First-principles data

## In6P5As (space group P-4m2)
LDA results
effective mass of electrons: 0.03 m_e

## HfTi3O8 (space group C2/m), biaxial ε_∥ = +1%, (100) plane
PBE results
remark: doubtful
effective mass of electrons: 0.92 m_e